DFT results

| formula | space group | case | functional | remark | result |
|---|---|---|---|---|---|
| SSe$_7$Sn$_3$Ti | Pm | -0.8% biaxial strain in the (001) plane | r²SCAN+D3(BJ) | - | lattice constant a 6.492 Å; unit-cell parameter b 3.719 Å; unit-cell parameter c 12.31 Å; ρ 5.526 g/cm³; mean distance to the closest neighbouring atom 2.615 Å; minimum first-shell distance around Ti 2.405 Å |
| CrCs$_2$I$_6$Na | P$\bar{3}$m1 | - | DFT (PBEsol) | doubtful | CBM effective mass 1.02 m0 |
| orthorhombic CZGS | - | - | HSE06 hybrid DFT | - | mean atomic volume 18.9 Å³ per atom |
| titanite-type CaGe$_2$O$_5$ | C2/c | -2.4% biaxial strain in the (100) plane | rMS-RPBEl | - | calculated direct band gap 3.611 eV |
| Co$_2$Fe$_3$Mn$_2$ | Cm | +5.4% shear strain between [010] and [001] | HSE12 | - | calculated VBM–CBM gap 0.00 eV |
| Au$_4$Cu$_3$Zn | I4/mmm | - | DFT (PBEsol) | - | mean atomic volume 14.5 Å³ per atom |
| C$_{14}$H$_{24}$Si$_2$ | C2/m | - | r²SCAN+D3(BJ) | doubtful | hole eff. mass (directional harmonic avg.) 2.812 m0 |
| Ga$_2$MnNiZn$_4$ | P4/mmm | - | HSE06 hybrid DFT | not the ground state; doubtful: it includes the strain energy of another functional's geometry | formation energy per atom 0.02 eV/atom |